Formula & Symmetry & System & Theory & Remark & Result \\
\hline
Ti$_{12}$CuNi$_3$ & #139 & - & HSE & doubtful: it includes the strain energy of another functional's geometry & ΔH$_{mix}$ relative to Ti$_3$Cu (P4/mmm) and Ti$_3$Ni (P4/mmm) 13.62 meV/atom \\
MgPd$_2$Cu & #225 & - & HSE & doubtful: it includes the strain energy of another functional's geometry & ΔH$_f$ -0.63 eV/atom \\
YAgTiS$_4$ & #74 & - & GGA-PBEsol & - & volume 21.2 Å³/atom \\
BaGd$_2$O$_4$ & #227 & neutral vacant barium site, 28 atoms per supercell, pure elements as reference & SevenNet-l3i5 (machine-learned potential) & - & defect formation energy 7.79 eV \\